crystal, symmetry, system, functional, remark, defect formation energy [eV]
In4GaAs3Sb2, Cm, "neutral As interstitial, 30-atom cell, from the pure elements", r2SCAN+D3(BJ)-ATM, doubtful: it includes the strain energy of another functional's geometry, 2.57
Hf3ZrSe6Te2, P2/m, "neutral Hf-on-Te antisite, 24-atom cell, from the pure elements", r2SCAN+D3(BJ), -, 3.53